First-principles data

According to r2SCAN+U, Ba3CeCr2O9 [C2] has a volume of 14 Å³ per atom.

At the r2SCAN+U level, Co2O12S3 [Pbcn] shows a volume of 12 Å³ per atom.

According to r2SCAN, F5PbY [C2/c] has a volume of 14 Å³ per atom.

At the r2SCAN level, NbPt2Ti [P4/mmm] shows a volume of 16 Å³ per atom.

According to r2SCAN+U, Fe2Li3O6 [C2/m] has a volume of 9 Å³ per atom.

At the r2SCAN level, AgMg4 [R-3m] shows a volume of 21 Å³ per atom.

According to r2SCAN, CoS4Zr2 [Cm] has a volume of 19 Å³ per atom.

According to r2SCAN+U+rVV10, Rb3Co2Br8 [R-3m] has a volume of 33 Å³ per atom.

At the r2SCAN level, Ir4Ta3Zn [P4/mmm] shows a volume of 15 Å³ per atom.

At the r2SCAN+U level, CrFeO6Sr2 [P1] shows a volume of 12 Å³ per atom.

According to r2SCAN+U, O14Si4V2Zn3 [C2/c] has a volume of 11 Å³ per atom.

At the r2SCAN level, GePd6Y [P4/mmm] shows a volume of 16 Å³ per atom.

According to r2SCAN, Ta7Mo [R-3m] has a volume of 18 Å³ per atom.

According to r2SCAN+U+rVV10, Cl6CrNiRb [P312] has a volume of 27 Å³ per atom.

According to r2SCAN, Co2NbSc2 [Immm] has a volume of 17 Å³ per atom.

At the r2SCAN level, Pd6BeSb2 [P-62m] shows a volume of 16 Å³ per atom.

At the r2SCAN+rVV10 level, Tl3AlCl6 [Cmc21] shows a volume of 32 Å³ per atom.

According to r2SCAN, CaCu3Al2 [P6/mmm] has a volume of 16 Å³ per atom.

At the r2SCAN level, Cu6In [R-3] shows a volume of 13 Å³ per atom.

According to r2SCAN, Mg3Pd3Zn2 [Immm] has a volume of 15 Å³ per atom.

At the r2SCAN level, AgCaLaS3 [Cmcm] shows a volume of 24 Å³ per atom.

At the r2SCAN level, F5LiZn2 [Cmcm] shows a volume of 12 Å³ per atom.

At the r2SCAN+U+rVV10 level, Cl6CuMnTl [C2] shows a volume of 26 Å³ per atom.

According to r2SCAN, As4NiRh3Y2 [P-4m2] has a volume of 17 Å³ per atom.